With rev-vdW-DF2, we obtain for the (11-20) surface of SrHgPb [P63mc] (5.0 Å film) an ionization potential of 3.47 eV.
With DFT (PBEsol), we obtain for a neutral H interstitial in K5PtAuO2 [P4/mmm] (36-atom cell, from the pure elements) a defect formation energy of 0.00 eV.
Calculations on Au<sub>4</sub>Ba<sub>9</sub>Bi<sub>2</sub>La [C2/m, No. 12] (distant dopant pair) with PET-MAD-S 1.6 (machine-learned potential) yield an interaction energy of the pair (negative for attraction) of -0.067 eV.
Calculations on AgCu<sub>3</sub>Ge<sub>4</sub>P<sub>4</sub>S<sub>4</sub> [R3m, No. 160] with PET-MAD-S 1.6 (machine-learned potential) yield an energy of formation of -0.26 eV per atom.
Calculations on the Ir<sub>2</sub>TaZr(110) surface [P4/mmm, No. 123] (slab thickness = 10.5 Å) with DFT (PBEsol) yield a work function of 4.21 eV.
Calculations on Sb<sub>S</sub> in AsCuLi<sub>2</sub>S<sub>4</sub> [I-42m, No. 121] (substituted fraction x = 1/20) with HSE06 hybrid DFT yield a substitution energy of 2.23 eV.
With r2SCAN meta-GGA, we obtain for Ge substituting for P (site 3 of 10) in BaSi7P10 [P1] (1 in 20) a lattice constant a of 6.227 Å, a lattice constant b of 8.123 Å, a lattice constant c of 8.238 Å, a mean distance from the doped site to its 3 nearest neighbours of 2.366 Å and a change in volume per atom of 0.956 %.
With WC, we obtain for Ti<sub>In</sub> in chalcopyrite AgInSe<sub>2</sub> (substituted fraction x = 1/8) (remark: doubtful: it includes the strain energy of another functional's geometry) a substitution energy of -0.61 eV.